First-principles data

Crystal; Symmetry; System; Functional; Remark; Result; measured
Fe₃Li₂O₈Te; P6₃mc; +2.25% biaxial strain in the (0001) plane; PBE; -; "spin polarisation of the electronic states near the Fermi level -43.38 %; largest on-site spin moment 3.875 μ_B; energy difference ΔE with respect to the unstrained lattice 5.408 meV atom⁻¹; mean in-plane stress (negative in compression) 4.102 GPa"; -
CsCl-type CoTi; -; -; SCAN; doubtful; spin polarisation of the electronic states near the Fermi level 55.54 %; -
CrN₃NbTi; P3m1; -; PBE; -; "spin polarisation of the electronic states near the Fermi level -7.11 %; largest on-site spin moment 2.360 μ_B"; -
Heusler TiCo2Sn; Fm-3m; -; PBEsol; doubtful: the average over energy may be far from the value at the Fermi level itself, and can even change the other way; spin polarisation of the electronic states near the Fermi level 41.49 %; -
post-perovskite calcium iridate; -; at 4 GPa; PBEsol; -; spin polarisation of the electronic states near the Fermi level -10.09 %; -
TiFeO3; R3c; on the lattice of ScFeO3; PBEsol; doubtful; "spin polarisation of the electronic states near the Fermi level -99.96 %; largest on-site spin moment 3.578 μ_B"; unstrained TiFeO3 (ilmenite, R-3): ordered moment = 4 μB (for Fe)
AlO₃V; R32; +1.5% biaxial strain in the (0001) plane, other dimensions held; AM05; -; "spin polarisation of the electronic states near the Fermi level 99.99 %; largest on-site spin moment 1.838 μ_B"; -
Ir; Im-3m; -; PBE; -; "spin polarisation of the electronic states near the Fermi level -20.34 %; largest on-site spin moment 0.549 μ_B; structural energy difference ΔE relative to the fcc phase 626.2 meV atom⁻¹"; -
BaCuFeO₅Y; P4mm; -1.5% biaxial strain in the (001) plane; PBEsol; doubtful; spin polarisation of the electronic states near the Fermi level -24.07 %; -
C₂CuNi₇; P4/mmm; -; AM05; -; "spin polarisation of the electronic states near the Fermi level -18.50 %; largest on-site spin moment 0.555 μ_B"; -
Co₉IrRh₂; P6̄2m; -; PBEsol; -; "spin polarisation of the electronic states near the Fermi level -28.52 %; largest on-site spin moment 1.772 μ_B"; -
Pb2RuSnO6; P4/mmm; -; r2SCAN; -; spin polarisation of the electronic states near the Fermi level -88.23 %; -
Ca₂O₆TiV; P4/mmm; at 3 GPa; r2SCAN; -; spin polarisation of the electronic states near the Fermi level 99.13 %; -
Sr₂CuTeO₆ (strontium copper tellurate); I4/mmm; on the lattice of Ba2CuTeO6; PBEsol; doubtful; spin polarisation of the electronic states near the Fermi level -30.95 %; -
RuBi2FeO6; C2/m; -; PBEsol; -; "spin polarisation of the electronic states near the Fermi level -33.32 %; largest on-site spin moment 3.046 μ_B"; -
Al₂CoTa; P4/mmm; -; RPBE; doubtful; "spin polarisation of the electronic states near the Fermi level -19.16 %; largest on-site spin moment 0.440 μ_B"; -